DFT results

At the DFT (PBEsol) level, Mn6S4SeTe (Cm, #8) (remark: not the ground state) shows a net magnetic moment of 2.32 μB/atom.
According to DFT-LDA, TiMo2Co (Imm2) (spins parallel) has a net magnetic moment of 0.22 μB/atom.
According to HSE06 hybrid DFT, CrAs2Se6 (R3, #146) (+0.8% isotropic strain within the (0001) plane) has a net magnetic moment of 0.22 μB/atom.
According to r2SCAN+rVV10, Mn2GeBr6 (C2/m, #12) has a net magnetic moment of 1.11 μB/atom.